DFT results

Within PBE, the (110) face of ZnBa3P2S [#123] (16.5 Å film) is found to have a VBM depth below vacuum of 3.4 eV.